Simulation summary

We ran r2SCAN shifted to the HSE06 gap on BaLuCuS3 (Cmcm) and found that its computed offset of the absorption onset above the band gap is 0.70 eV, its direct optical absorption onset E_onset at 10 μm⁻¹ is 4.04 eV, its direct absorption coefficient at 589 nm is 0.00 per μm and its ideal PCE at 0.5 μm absorber thickness (direct transitions only) is 5.7 %.
When C14H14MnN10 (P-1) is calculated with r2SCAN+rVV10 shifted to the HSE06 gap, the computed offset of the absorption onset above the band gap is 0.01 eV, the direct optical absorption onset E_onset at 10 μm⁻¹ is 3.72 eV, the direct absorption coefficient at 589 nm is 0.00 per μm and the ideal PCE at 0.5 μm absorber thickness (direct transitions only) is 6.8 %.
We ran r2SCAN+rVV10 shifted to the HSE06 gap on Na2Tl3InBr6 (C2/m) and found that its computed offset of the absorption onset above the band gap is 0.14 eV, its direct optical absorption onset E_onset at 10 μm⁻¹ is 3.46 eV, its direct absorption coefficient at 589 nm is 0.00 per μm and its ideal PCE at 0.5 μm absorber thickness (direct transitions only) is 10.8 %.
We ran r2SCAN+rVV10 shifted to the HSE06 gap on Ca2Sn2Se5 (Cmc2_1) and found that its computed offset of the absorption onset above the band gap is 0.56 eV, its direct optical absorption onset E_onset at 10 μm⁻¹ is 2.49 eV, its direct absorption coefficient at 589 nm is 7.5 per μm and its ideal PCE at 0.5 μm absorber thickness (direct transitions only) is 7.9 %.
When K7Cu3O8 (P-1) is calculated with r2SCAN shifted to the HSE06 gap, the computed offset of the absorption onset above the band gap is 0.03 eV, the direct optical absorption onset E_onset at 10 μm⁻¹ is 2.69 eV, the direct absorption coefficient at 589 nm is 0.00 per μm and the ideal PCE at 0.5 μm absorber thickness (direct transitions only) is 9.6 %.
When KMnTiSe3 (P-1) is calculated with r2SCAN shifted to the HSE06 gap, the computed offset of the absorption onset above the band gap is 0.15 eV, the direct optical absorption onset E_onset at 10 μm⁻¹ is 2.33 eV, the direct absorption coefficient at 589 nm is 7.9 per μm and the ideal PCE at 0.5 μm absorber thickness (direct transitions only) is 26.2 %.
When RbTlGeI4 (I4mm) is calculated with r2SCAN+rVV10 shifted to the HSE06 gap, the computed offset of the absorption onset above the band gap is 0.01 eV, the direct optical absorption onset E_onset at 10 μm⁻¹ is 1.71 eV, the direct absorption coefficient at 589 nm is 15 per μm and the ideal PCE at 0.5 μm absorber thickness (direct transitions only) is 33.0 %.
When NaCrSnSe4 (Pm) is calculated with r2SCAN+rVV10 shifted to the HSE06 gap, the computed offset of the absorption onset above the band gap is 0.67 eV, the direct optical absorption onset E_onset at 10 μm⁻¹ is 2.36 eV, the direct absorption coefficient at 589 nm is 6.1 per μm and the ideal PCE at 0.5 μm absorber thickness (direct transitions only) is 15.3 %.
When Li4SmY3Te8 (R-3m) is calculated with r2SCAN+rVV10 shifted to the HSE06 gap (remark: 4f levels left out), the computed offset of the absorption onset above the band gap is 1.21 eV, the direct optical absorption onset E_onset at 10 μm⁻¹ is 2.83 eV, the direct absorption coefficient at 589 nm is 0.072 per μm and the ideal PCE at 0.5 μm absorber thickness (direct transitions only) is 6.0 %.
When Ga2Te2IBr (Cm) is calculated with r2SCAN+rVV10 shifted to the HSE06 gap, the computed offset of the absorption onset above the band gap is 0.43 eV, the direct optical absorption onset E_onset at 10 μm⁻¹ is 3.16 eV, the direct absorption coefficient at 589 nm is 0.79 per μm and the ideal PCE at 0.5 μm absorber thickness (direct transitions only) is 14.2 %.
When SmTbGeCl2 (P3m1) is calculated with r2SCAN+rVV10 shifted to the HSE06 gap (remark: 4f levels left out), the computed offset of the absorption onset above the band gap is 0.46 eV, the direct optical absorption onset E_onset at 10 μm⁻¹ is 0.91 eV, the direct absorption coefficient at 589 nm is 35 per μm and the ideal PCE at 0.5 μm absorber thickness (direct transitions only) is 6.2 %.
We ran r2SCAN+U shifted to the HSE06 gap on BiFeO4 (I41/a) and found that its computed offset of the absorption onset above the band gap is 0.04 eV, its direct optical absorption onset E_onset at 10 μm⁻¹ is 1.83 eV, its direct absorption coefficient at 589 nm is 15 per μm and its ideal PCE at 0.5 μm absorber thickness (direct transitions only) is 29.8 %.
When TlWH2Cl8 (P-1) is calculated with r2SCAN+U+rVV10 shifted to the HSE06 gap, the computed offset of the absorption onset above the band gap is 0.28 eV, the direct optical absorption onset E_onset at 10 μm⁻¹ is 2.64 eV, the direct absorption coefficient at 589 nm is 0.00 per μm and the ideal PCE at 0.5 μm absorber thickness (direct transitions only) is 14.3 %.
When Li3Ni3O3F5 (Cm) is calculated with r2SCAN+U shifted to the HSE06 gap, the computed offset of the absorption onset above the band gap is 0.52 eV, the direct optical absorption onset E_onset at 10 μm⁻¹ is 2.42 eV, the direct absorption coefficient at 589 nm is 0.00 per μm and the ideal PCE at 0.5 μm absorber thickness (direct transitions only) is 12.5 %.
When La3PdO6 (R-3) is calculated with r2SCAN shifted to the HSE06 gap, the computed offset of the absorption onset above the band gap is 0.00 eV, the direct optical absorption onset E_onset at 10 μm⁻¹ is 2.76 eV, the direct absorption coefficient at 589 nm is 0.00 per μm and the ideal PCE at 0.5 μm absorber thickness (direct transitions only) is 4.4 %.
We ran r2SCAN+rVV10 shifted to the HSE06 gap on Na2SmYTe4 (P2/m) (remark: 4f levels left out) and found that its computed offset of the absorption onset above the band gap is 1.01 eV, its direct optical absorption onset E_onset at 10 μm⁻¹ is 2.85 eV, its direct absorption coefficient at 589 nm is 0.081 per μm and its ideal PCE at 0.5 μm absorber thickness (direct transitions only) is 6.9 %.
When Ba3Ga3N5 (P-1) is calculated with r2SCAN shifted to the HSE06 gap, the computed offset of the absorption onset above the band gap is 0.31 eV, the direct optical absorption onset E_onset at 10 μm⁻¹ is 3.42 eV, the direct absorption coefficient at 589 nm is 0.00 per μm and the ideal PCE at 0.5 μm absorber thickness (direct transitions only) is 10.0 %.
When Mg3BiSb (P3m1) is calculated with r2SCAN+rVV10 shifted to the HSE06 gap, the computed offset of the absorption onset above the band gap is 0.95 eV, the direct optical absorption onset E_onset at 10 μm⁻¹ is 1.73 eV, the direct absorption coefficient at 589 nm is 18 per μm and the ideal PCE at 0.5 μm absorber thickness (direct transitions only) is 5.4 %.
We ran r2SCAN+rVV10 shifted to the HSE06 gap on RbPbPaS4 (Imma) and found that its computed offset of the absorption onset above the band gap is 0.66 eV, its direct optical absorption onset E_onset at 10 μm⁻¹ is 3.15 eV, its direct absorption coefficient at 589 nm is 0.00 per μm and its ideal PCE at 0.5 μm absorber thickness (direct transitions only) is 7.5 %.
We ran r2SCAN+rVV10 shifted to the HSE06 gap on NaAgPuSe3 (Cmcm) and found that its computed offset of the absorption onset above the band gap is 0.31 eV, its direct optical absorption onset E_onset at 10 μm⁻¹ is 1.34 eV, its direct absorption coefficient at 589 nm is 26 per μm and its ideal PCE at 0.5 μm absorber thickness (direct transitions only) is 21.9 %.
We ran r2SCAN+rVV10 shifted to the HSE06 gap on B2S3 (R-3c) and found that its computed offset of the absorption onset above the band gap is 0.09 eV, its direct optical absorption onset E_onset at 10 μm⁻¹ is 2.71 eV, its direct absorption coefficient at 589 nm is 0.00 per μm and its ideal PCE at 0.5 μm absorber thickness (direct transitions only) is 16.3 %.
We ran r2SCAN+rVV10 shifted to the HSE06 gap on CdAs2 (P4_12_12) and found that its computed offset of the absorption onset above the band gap is 0.14 eV, its direct optical absorption onset E_onset at 10 μm⁻¹ is 2.04 eV, its direct absorption coefficient at 589 nm is 15 per μm and its ideal PCE at 0.5 μm absorber thickness (direct transitions only) is 26.6 %.
When CdFe2I8 (C2/m) is calculated with r2SCAN+U+rVV10 shifted to the HSE06 gap, the computed offset of the absorption onset above the band gap is 0.08 eV, the direct optical absorption onset E_onset at 10 μm⁻¹ is 2.25 eV, the direct absorption coefficient at 589 nm is 0.45 per μm and the ideal PCE at 0.5 μm absorber thickness (direct transitions only) is 19.3 %.
We ran r2SCAN+rVV10 shifted to the HSE06 gap on Li5CeTe4 (Immm) and found that its computed offset of the absorption onset above the band gap is 0.63 eV, its direct optical absorption onset E_onset at 10 μm⁻¹ is 3.35 eV, its direct absorption coefficient at 589 nm is 0.00 per μm and its ideal PCE at 0.5 μm absorber thickness (direct transitions only) is 5.4 %.